ordered YPt<sub>5</sub>Al<sub>1.5</sub>Ga<sub>0.5</sub> in #38 by PET-OMAD-S (machine-learned potential) => G<sub>Hill</sub> 72.40 GPa, polycrystalline Young's modulus (Hill) 191.7 GPa, highest zone-center phonon frequency of the computed cell 372.2 cm-1, formation energy referenced to the I4/mmm phases of YPt<sub>5</sub>Al<sub>2</sub> and YPt<sub>5</sub>Ga<sub>2</sub> 0.830 meV per atom, polycrystalline Poisson's ratio ν (Hill average) 0.324, longitudinal wave speed c<sub>L</sub> in a polycrystal 4.275 km/s
Zn<sub>2</sub>Mg<sub>4</sub>Ba<sub>3</sub>Sb<sub>6</sub> in #157 by PET-OMat-S (machine-learned potential) => G<sub>Hill</sub> 21.14 GPa, polycrystalline Young's modulus (Hill) 53.06 GPa, highest zone-center phonon frequency of the computed cell 238.7 cm-1, formation energy referenced to the P-3m1 phases of BaZn<sub>2</sub>Sb<sub>2</sub> and BaMg<sub>2</sub>Sb<sub>2</sub> 4.996 meV per atom, polycrystalline Poisson's ratio ν (Hill average) 0.255, longitudinal wave speed c<sub>L</sub> in a polycrystal 3.688 km/s
Au<sub>2</sub>Cu<sub>3</sub>Pd<sub>3</sub> in #65 by EAM (force field) => G<sub>Hill</sub> 40.90 GPa, polycrystalline Young's modulus (Hill) 112.6 GPa, highest zone-center phonon frequency of the computed cell 207.8 cm-1, polycrystalline Poisson's ratio ν (Hill average) 0.377, longitudinal wave speed c<sub>L</sub> in a polycrystal 3.975 km/s, transverse elastic wave velocity in the polycrystal 1.766 km/s
Pd<sub>4</sub>RhY<sub>5</sub> in #123 by PET-OMat-S (machine-learned potential) => G<sub>Hill</sub> 31.43 GPa, polycrystalline Young's modulus (Hill) 84.52 GPa, single-crystal elastic constant C11 131.6 GPa, single-crystal elastic constant C12 71.91 GPa, single-crystal elastic constant C13 68.39 GPa, single-crystal elastic constant C33 134.1 GPa
Zr4Pd2Bi5Sb in Fmm2 by PET-OMat-S (machine-learned potential) => G<sub>Hill</sub> 28.42 GPa, polycrystalline Young's modulus (Hill) 77.23 GPa, highest zone-center phonon frequency of the computed cell 169.2 cm-1, formation energy referenced to the P-4m2 phases of Zr<sub>2</sub>PdSb<sub>3</sub> and Zr<sub>2</sub>PdBi<sub>3</sub> 7.834 meV per atom, polycrystalline Poisson's ratio ν (Hill average) 0.359, longitudinal wave speed c<sub>L</sub> in a polycrystal 3.605 km/s
W<sub>3</sub>Nb<sub>5</sub> in #123 by PET-OMat-S (machine-learned potential) => G<sub>Hill</sub> 41.81 GPa, polycrystalline Young's modulus (Hill) 117.5 GPa, single-crystal elastic constant C11 302.4 GPa, single-crystal elastic constant C12 163.9 GPa, single-crystal elastic constant C13 160.1 GPa, single-crystal elastic constant C33 293.4 GPa
tetragonal intermetallic Ti₂CrIr in #123 by MACE-MPA-0 (machine-learned potential) => G<sub>Hill</sub> 74.52 GPa, polycrystalline Young's modulus (Hill) 199.6 GPa, single-crystal elastic constant C11 315.9 GPa, single-crystal elastic constant C12 141.7 GPa, single-crystal elastic constant C13 147.7 GPa, single-crystal elastic constant C33 356.3 GPa
Ca<sub>7</sub>Ba<sub>2</sub>Se<sub>3</sub>Te<sub>6</sub> in #8 by PET-MAD-S 1.6 (machine-learned potential) => G<sub>Hill</sub> 24.56 GPa, polycrystalline Young's modulus (Hill) 61.41 GPa, highest zone-center phonon frequency of the computed cell 231.8 cm-1, formation energy referenced to the P-3m1 phases of Ca<sub>3</sub>SeTe<sub>2</sub> and Ba<sub>3</sub>SeTe<sub>2</sub> 33.26 meV per atom, polycrystalline Poisson's ratio ν (Hill average) 0.250, longitudinal wave speed c<sub>L</sub> in a polycrystal 4.096 km/s